Formula & Space group & Case & Functional & Result & measured \\
\hline
hexagonal cadmium telluride(10$\bar{1}$0) surface & - & film thickness 4.0 Å & PW91 & E$_{vac}$ − E$_{CBM}$ 3.5 eV & CdTe (cubic, F-43m): electron affinity = 4.4 eV \\
InGaSe$_{2}$ & Pm, #6 & - & DFT-LDA & directionally averaged hole effective mass (harmonic mean) 0.096 mₑ & - \\